{"formula": "Ir(111) with one fcc-bound O atom per four top-layer Ir atoms (2×2 periodicity)", "case": "surface Ir atom (bonded to 9 Ir, and to Cl of the adsorbate; 1.2 Å below the adsorbate-free surface's top heavy atom; one of 3 alike) beside reacted TaCl5 (split into Cl4Ta (on Ir and O) and Cl (on Ir)), surface coverage 0.98 nm⁻²", "xc": "r2SCAN ΔSCF on r2SCAN+rVV10 geometries", "remark": "its lab check passed, but had no case like this; other products may be lower", "Ir 4f7/2 binding energy (referenced to the Fermi level, calibrated to one measured line) [eV]": 60.52, "binding energy offset of the iridium 4f7/2 photoemission peak from the substrate's own peak [eV]": -0.29, "Ir 4f7/2 initial-state shift vs. the substrate line [eV]": -0.34, "screening component of the substrate-referenced iridium 4f7/2 binding-energy shift [eV]": 0.05}